Computed values

IGZO in P2/m, monoclinic, O interstitial, Ga and Zn ordered in rows, charge +1, spin 1/2, about Cs symmetry, nucleus: In with 6 O at 2.12 to 2.31 Å, 2.31 Å from the atom with the most spin | PBEsol on HSE06 geometries (remark: the state is in doubt; the isotropic part lacks core polarization) | isotropic hyperfine coupling constant a_iso for ¹¹⁵In: -20.9 MHz | ¹¹⁵In dipolar hyperfine coupling T (A∥ = A_iso + 2T): -0.58 MHz
bixbyite In2O3 in Ia-3, S on O's site, charge +1, spin 1/2, about C1 symmetry, nucleus: In with 6 O at 2.11 to 2.33 Å, 4.58 Å from the atom with the most spin | r2SCAN on HSE06 geometries (remark: this charge is never the stable one; the isotropic part lacks core polarization) | isotropic hyperfine coupling constant a_iso for ¹¹⁵In: -88.0 MHz | ¹¹⁵In dipolar hyperfine coupling T (A∥ = A_iso + 2T): 5.68 MHz